Q: What does r2SCAN meta-GGA give for V impurity at the Sigma 3 (112) symmetric tilt boundary about [11̄0] in bcc Mo (substituted for the most compressed Mo atom, one solute atom per 0.73 nm² of grain boundary) (remark: this method missed its lab check)?
A: The segregation energy ΔE_seg from a bulk Mo substitutional site (negative if bound) is 0.11 eV.